Simulation summary

With r²SCAN, we obtain for CsZn2AsH2 (space group Cmcm) a number of 4p electrons per arsenic atom in filled states of 4.7, an As 4p-band center vs. VBM (occupied states) of -1.32 eV, a number of 1s electrons per hydrogen atom in filled states of 1.5 and a H 1s-band center vs. VBM (occupied states) of -4.27 eV.
Calculations on rhombohedral Pb7SBr12 (space group R-3) with r2SCAN+rVV10 yield a mean Pb Bader volume of 25.0 Å3, a mean S Bader volume of 29.7 Å3 and a mean Br Bader volume of 41.2 Å3.